{"compound": "defect chalcopyrite CdIn2Te4", "space_group": "I-4", "method": "r2SCAN", "compression modulus [GPa]": 25}
{"compound": "GaPd2Sb", "space_group": "P2_1/c, #14", "method": "r2SCAN", "compression modulus [GPa]": 116}